DFT (r2SCAN) run on ScAgSn2 (space group P4/mmm), (100) surface finished: E_surf = 0.69 J m⁻²
DFT (r2SCAN) run on tungsten aluminum boride (WAlB) (space group Cmcm, no. 63), (111)-oriented surface finished: E_surf = 2.17 J m⁻²
DFT (r2SCAN) run on Ti3Ru4Si (space group R-3m), (11-23) surface finished: E_surf = 3.00 J m⁻²
r2SCAN+rVV10 run on Ce2SbTe (space group P4/mmm, no. 123), (110)-oriented surface finished: E_surf = 0.60 J m⁻²
DFT (r2SCAN) run on CeAg2Si2 (space group I4/mmm, no. 139), (103)-oriented surface finished: E_surf = 1.17 J m⁻²
DFT (LDA) run on trinickel boride (Ni3B) (space group Pnma, no. 62), (001)-oriented surface, no spin finished: E_surf = 2.89 J m⁻²
DFT (r2SCAN) run on ScTaN2 (space group P63/mmc, no. 194), (10-11)-oriented surface finished: E_surf = 2.72 J m⁻²
DFT (r2SCAN) run on Sr4IrO6 (space group R-3c, no. 167), (10-10)-oriented surface finished: E_surf = 1.11 J m⁻²
DFT (r2SCAN) run on Mg8Hg16Cd7GeS32 (space group I-42m, no. 121), (102)-oriented surface finished: E_surf = 0.45 J m⁻²
DFT (r2SCAN) run on ZrFe4Al8 (space group I4/mmm, no. 139), (310)-oriented surface finished: E_surf = 2.04 J m⁻²
DFT (r2SCAN) run on CaLa2SnO6 (space group R-3, no. 148), (0001)-oriented surface finished: E_surf = 1.23 J m⁻²
r2SCAN+rVV10 run on rubidium molybdate (Rb2MoO4) (space group Pnma, no. 62), (001)-oriented surface finished: E_surf = 0.34 J m⁻²
DFT (r2SCAN) run on CeIr2B (space group P6222, no. 180), (10-11)-oriented surface finished: E_surf = 1.58 J m⁻²
DFT (LDA) run on C40 niobium disilicide (space group P6222, no. 180), (21-31)-oriented surface finished: E_surf = 2.44 J m⁻²
r2SCAN+rVV10 run on rubidium lead bromide (RbPbBr3) (space group Cmcm, no. 63), (132)-oriented surface finished: E_surf = 0.27 J m⁻²
DFT (r2SCAN) run on La3B2N5 (space group P21/c, no. 14), (100)-oriented surface finished: E_surf = 1.24 J m⁻²
r2SCAN+rVV10 run on NiOsSb6 (space group C2/m, no. 12), (10-1)-oriented surface, no spin finished: E_surf = 1.03 J m⁻²
DFT (r2SCAN) run on Mo11RhSi24 (space group P1), (101) surface finished: E_surf = 1.73 J m⁻²
DFT (r2SCAN) run on iridium triarsenide (IrAs3) (space group Im-3, no. 204), (100)-oriented surface (remark: may be polar) finished: E_surf = 1.29 J m⁻²
DFT (r2SCAN) run on LaRhIn2 (space group Cmcm, no. 63), (112)-oriented surface finished: E_surf = 0.87 J m⁻²
DFT (r2SCAN) run on Zr6RhTe2 (space group P-62m, no. 189), (11-20)-oriented surface finished: E_surf = 1.43 J m⁻²
DFT (r2SCAN) run on Ra3La4O9 (space group Cc, no. 9), (101)-oriented surface finished: E_surf = 0.73 J m⁻²
DFT (r2SCAN) run on Hf5Al3N (space group P63/mcm, no. 193), (10-11)-oriented surface finished: E_surf = 2.08 J m⁻²
DFT (r2SCAN) run on Ca2Rh3Si5 (space group Ibam, no. 72), (121)-oriented surface finished: E_surf = 1.36 J m⁻²